Simulation summary

GaTi4S8 [F-43m] / DFT (r2SCAN) (remark: has imaginary modes; without LO-TO splitting) / highest Γ-point phonon frequency: 390 cm-1
NiAsO4 [I41md, No. 109] / r²SCAN+U and HSE06 / elastic modulus c11: 361 GPa / elastic modulus c12: -3.3 GPa / elastic modulus c13: 161 GPa / elastic modulus c33: 463 GPa / elastic modulus c44: 119 GPa / elastic modulus c66: 30.8 GPa